Simulation summary

Crystal, Space group, Functional, Shear modulus [GPa], Young's modulus [GPa]
α-LiAlO2, R-3m, DFT (r2SCAN), 115.3, 278